Simulation summary

crystal, symmetry, system, theory, remark, work function [eV]
Y3CuZn2, P4/mmm, "(101) surface, 13.2 Å film", WC, -, 2.6
Hf5In, "P4/mmm, No. 123", "(110) surface, 8.8 Å thick", MS-B86bl, -, 3.8
ScTiN, "Pnma, No. 62", "(100) surface, 10.6 Å thick", PBEsol, "doubtful: the cells may differ in a second way, such as a distortion that only some of them made, so their differences needn't come from the stated change", 3.4
AuAg, P-3m1, "(10-10) surface, 9.9 Å film", PBEsol, "doubtful: the cells may differ in a second way, such as a distortion that only some of them made, so their differences needn't come from the stated change", 4.9
ordered Sn0.25Ge0.75, "R-3, No. 148", "(11-20) surface, 5.2 Å thick", r2SCAN, -, 4.7
Ba, -, "(0001)-oriented slab, ~14 Å thick", LDA+U, -, 2.5
LaYGeSe, R3m, "(11-20) surface, 8.4 Å film", LDA, doubtful, 3.6
Mg2InBi, "Pmmn, No. 59", "(100) surface, 8.0 Å thick", r2SCAN+D4+SOC, "doubtful: the k-mesh, or the interpolation on it, may be too coarse", 3.6
Zr2Pt2Ga, C2/c, "(100) surface, 4.4 Å film", PBEsol, -, 3.8
Hf2Ga5, "P4/mbm, No. 127", "(100) surface, 9.3 Å thick", r2SCAN, -, 4.0
Zr4CN3, "P4/mmm, No. 123", "(110) surface, 11.5 Å thick", HSEsol, -, 2.4
MgVRu2, "P4/mmm, No. 123", "(110) surface, 8.4 Å thick", PBEsol, -, 4.6